First-principles data

HfCl4 adsorbed on a full inhibitor layer of thiophene (bound by thiophene → C4H4S*; 2.7 per nm²) on W (110), bare (1.48 nm² cell) was studied in transition-state theory on rev-vdW-DF2//r2SCAN+rVV10 (remark: not checked against measurements; with estimated vibrations), where its Arrhenius activation energy for molecular desorption (250 °C) equals 0.58 eV, its base-10 logarithm of the rate constant for desorption of the intact molecule in s⁻¹ at 150 °C equals 11.4 and its base-10 logarithm of the rate constant for desorption of the intact molecule in s⁻¹ at 250 °C equals 12.7.
3-hexyne adsorbed on amorphous WO₃ with 4.1 OH/nm² (model of the native oxide on W) (1.46 nm² cell) was studied in transition-state theory on r2SCAN+rVV10 (remark: not checked against measurements; one patch of a glass that a learned potential made), where its Arrhenius activation energy for molecular desorption (250 °C) equals 0.79 eV, its log10 of the frequency factor for molecular desorption in s⁻¹ at 250 °C equals 16.9, its base-10 logarithm of the rate constant for desorption of the intact molecule in s⁻¹ at 150 °C equals 7.5, its base-10 logarithm of the rate constant for desorption of the intact molecule in s⁻¹ at 250 °C equals 9.3, its base-10 logarithm of the rate constant for desorption of the intact molecule in s⁻¹ at 350 °C equals 10.5 and its base-10 logarithm of the rate constant for desorption of the intact molecule in s⁻¹ at 450 °C equals 11.4.
Within transition-state theory on HSE06-D3(BJ)//r2SCAN+rVV10, pivalic acid adsorbed on a-Al₂O₃ with a surface OH coverage of 7.2 per nm² (1.11 nm² cell) (remark: not checked against measurements; includes a surface proton's move; one patch of a glass that a learned potential made; the slab has a lower form) is found to have an Arrhenius activation energy for molecular desorption (250 °C) of 1.50 eV, a base-10 logarithm of the rate constant for desorption of the intact molecule in s⁻¹ at 150 °C of 0.6, a base-10 logarithm of the rate constant for desorption of the intact molecule in s⁻¹ at 250 °C of 4.1, a base-10 logarithm of the rate constant for desorption of the intact molecule in s⁻¹ at 350 °C of 6.4 and a base-10 logarithm of the rate constant for desorption of the intact molecule in s⁻¹ at 450 °C of 8.0.
Within transition-state theory on optB88-vdW//r2SCAN+rVV10, HfI4 adsorbed on a-TiO₂ with a surface OH coverage of 4.1 per nm² (1.46 nm² cell) (remark: not checked against measurements; one patch of a glass that a learned potential made) is found to have an Arrhenius activation energy for molecular desorption (250 °C) of 1.98 eV, a base-10 logarithm of the rate constant for desorption of the intact molecule in s⁻¹ at 150 °C of -5.0, a base-10 logarithm of the rate constant for desorption of the intact molecule in s⁻¹ at 250 °C of -0.5, a base-10 logarithm of the rate constant for desorption of the intact molecule in s⁻¹ at 350 °C of 2.6 and a base-10 logarithm of the rate constant for desorption of the intact molecule in s⁻¹ at 450 °C of 4.8.
Within transition-state theory on HSE06-D3(BJ)//r2SCAN+rVV10, bis(ethylcyclopentadienyl)ruthenium adsorbed on a full inhibitor layer of butyltrihydroxysilane (bound by Si(nBu)(OH)3 + H* → SiC4H11O2* + H2O; 2.8 per nm²) on amorphous SiO2 with 4.1 OH per nm² (1.45 nm² cell) (remark: not checked against measurements; one patch of a glass that a learned potential made; the slab has a lower form; with estimated vibrations) is found to have an Arrhenius activation energy for molecular desorption (250 °C) of 0.77 eV, a base-10 logarithm of the rate constant for desorption of the intact molecule in s⁻¹ at 150 °C of 9.1, a base-10 logarithm of the rate constant for desorption of the intact molecule in s⁻¹ at 250 °C of 10.9 and a base-10 logarithm of the rate constant for desorption of the intact molecule in s⁻¹ at 350 °C of 12.0.
(2,4-dimethylpentadienyl)(ethylcyclopentadienyl)ruthenium adsorbed on a full inhibitor layer of butanal (bound by butanal → C4H8O*; 0.9 per nm²) on NH₂/NH-terminated amorphous Si₃N₄ (4.3 NH₂/nm², 4.3 NH/nm²) (1.16 nm² cell) was studied in transition-state theory on r2SCAN+rVV10 (remark: not checked against measurements; crowded by its periodic images; one patch of a glass that a learned potential made; the slab has a lower form; with estimated vibrations), where its Arrhenius activation energy for molecular desorption (250 °C) equals 0.92 eV, its log10 of the frequency factor for molecular desorption in s⁻¹ at 250 °C equals 18.9, its base-10 logarithm of the rate constant for desorption of the intact molecule in s⁻¹ at 150 °C equals 7.9, its base-10 logarithm of the rate constant for desorption of the intact molecule in s⁻¹ at 250 °C equals 10.0 and its base-10 logarithm of the rate constant for desorption of the intact molecule in s⁻¹ at 350 °C equals 11.4.
Within transition-state theory on r2SCAN+rVV10, trimethylindium adsorbed on pristine TiN(100) (1.16 nm² cell) (remark: not checked against measurements) is found to have an Arrhenius activation energy for molecular desorption (250 °C) of 1.39 eV, a log10 of the frequency factor for molecular desorption in s⁻¹ at 250 °C of 18.1, a base-10 logarithm of the rate constant for desorption of the intact molecule in s⁻¹ at 150 °C of 1.6, a base-10 logarithm of the rate constant for desorption of the intact molecule in s⁻¹ at 250 °C of 4.8, a base-10 logarithm of the rate constant for desorption of the intact molecule in s⁻¹ at 350 °C of 6.9 and a base-10 logarithm of the rate constant for desorption of the intact molecule in s⁻¹ at 450 °C of 8.4.
Bis(cyclopentadienyl)ruthenium adsorbed on a full inhibitor layer of pyridine (bound by pyridine → C5H4N* + ½ H2; 4.7 per nm²), less one molecule per cell, on Cu (111), bare (1.48 nm² cell) was studied in transition-state theory on r2SCAN+rVV10 (remark: not checked against measurements; with estimated vibrations), where its Arrhenius activation energy for molecular desorption (250 °C) equals 0.59 eV, its log10 of the frequency factor for molecular desorption in s⁻¹ at 250 °C equals 16.3, its base-10 logarithm of the rate constant for desorption of the intact molecule in s⁻¹ at 150 °C equals 9.2, its base-10 logarithm of the rate constant for desorption of the intact molecule in s⁻¹ at 250 °C equals 10.6 and its base-10 logarithm of the rate constant for desorption of the intact molecule in s⁻¹ at 350 °C equals 11.5.
Tetrakis(dimethylamido)molybdenum adsorbed on Co (0001), bare (0.84 nm² cell) was studied in transition-state theory on optB88-vdW//r2SCAN+rVV10 (remark: not checked against measurements; crowded by its periodic images), where its Arrhenius activation energy for molecular desorption (250 °C) equals 2.62 eV, its base-10 logarithm of the rate constant for desorption of the intact molecule in s⁻¹ at 150 °C equals -8.7, its base-10 logarithm of the rate constant for desorption of the intact molecule in s⁻¹ at 250 °C equals -2.7, its base-10 logarithm of the rate constant for desorption of the intact molecule in s⁻¹ at 350 °C equals 1.3 and its base-10 logarithm of the rate constant for desorption of the intact molecule in s⁻¹ at 450 °C equals 4.2.
Within transition-state theory on r2SCAN+rVV10, dichlorobis(cyclopentadienyl)hafnium adsorbed on bare Pt(111) (1.07 nm² cell) (remark: a lower, reacted state exists; its electronic state is in doubt) is found to have an Arrhenius activation energy for molecular desorption (250 °C) of 1.57 eV, a log10 of the frequency factor for molecular desorption in s⁻¹ at 250 °C of 18.1, a base-10 logarithm of the rate constant for desorption of the intact molecule in s⁻¹ at 150 °C of -0.7, a base-10 logarithm of the rate constant for desorption of the intact molecule in s⁻¹ at 250 °C of 2.9, a base-10 logarithm of the rate constant for desorption of the intact molecule in s⁻¹ at 350 °C of 5.3 and a base-10 logarithm of the rate constant for desorption of the intact molecule in s⁻¹ at 450 °C of 7.1.
MoCl5 adsorbed on a full inhibitor layer of butylphosphonic acid (bound by BuPO3H2 + OH* → PC4H10O3* + H2O; 4.5 per nm²), less one molecule per cell, on hydroxylated m-ZrO₂(1̄11) surface (4.5 bridging OH/nm²) (1.33 nm² cell) was studied in transition-state theory on rev-vdW-DF2//r2SCAN+rVV10 (remark: not checked against measurements; the reference layer relaxed to a lower form; with estimated vibrations), where its Arrhenius activation energy for molecular desorption (400 °C) equals 0.48 eV, its base-10 logarithm of the rate constant for desorption of the intact molecule in s⁻¹ at 250 °C equals 11.9 and its base-10 logarithm of the rate constant for desorption of the intact molecule in s⁻¹ at 400 °C equals 13.0.
Within transition-state theory on optB88-vdW//r2SCAN+rVV10, trimethoxy(propyl)silane adsorbed on Ru (0001), bare (1.01 nm² cell) (remark: not checked against measurements) is found to have an Arrhenius activation energy for molecular desorption (250 °C) of 1.52 eV, a base-10 logarithm of the rate constant for desorption of the intact molecule in s⁻¹ at 150 °C of 2.1, a base-10 logarithm of the rate constant for desorption of the intact molecule in s⁻¹ at 250 °C of 5.6, a base-10 logarithm of the rate constant for desorption of the intact molecule in s⁻¹ at 350 °C of 7.9 and a base-10 logarithm of the rate constant for desorption of the intact molecule in s⁻¹ at 450 °C of 9.6.
H2O adsorbed on a full inhibitor layer of methanesulfonic acid (bound by MeSO3H + OH* → CH3SO3* + H2O; 4.2 per nm²) on a-HfO₂ with a surface OH coverage of 6.7 per nm² (1.19 nm² cell) was studied in transition-state theory on HSE06-D3(BJ)//r2SCAN+rVV10 (remark: r2SCAN+rVV10 missed its lab check on layers' densities and losses; one patch of a glass that a learned potential made), where its Arrhenius activation energy for molecular desorption (250 °C) equals 0.75 eV, its base-10 logarithm of the rate constant for desorption of the intact molecule in s⁻¹ at 150 °C equals 7.7, its base-10 logarithm of the rate constant for desorption of the intact molecule in s⁻¹ at 250 °C equals 9.4, its base-10 logarithm of the rate constant for desorption of the intact molecule in s⁻¹ at 350 °C equals 10.5 and its base-10 logarithm of the rate constant for desorption of the intact molecule in s⁻¹ at 450 °C equals 11.3.
Within transition-state theory on HSE06-D3(BJ)//r2SCAN+rVV10, butanethiol adsorbed on AlN(0001), with NH2 on three in four of the top Al atoms and NH3 on the rest (1.00 nm² cell) (remark: not checked against measurements; the polar slab has an unscreened field) is found to have an Arrhenius activation energy for molecular desorption (250 °C) of 0.46 eV, a base-10 logarithm of the rate constant for desorption of the intact molecule in s⁻¹ at 150 °C of 11.5 and a base-10 logarithm of the rate constant for desorption of the intact molecule in s⁻¹ at 250 °C of 12.6.
Within transition-state theory on rev-vdW-DF2//r2SCAN+rVV10, aniline adsorbed on GaN(0001) with a mixed 3:1 OH:H₂O termination, one group on every top Ga atom (1.05 nm² cell) (remark: not checked against measurements; the polar slab has an unscreened field; the slab has a lower form) is found to have an Arrhenius activation energy for molecular desorption (250 °C) of 0.57 eV, a base-10 logarithm of the rate constant for desorption of the intact molecule in s⁻¹ at 150 °C of 10.7, a base-10 logarithm of the rate constant for desorption of the intact molecule in s⁻¹ at 250 °C of 12.0 and a base-10 logarithm of the rate constant for desorption of the intact molecule in s⁻¹ at 350 °C of 12.9.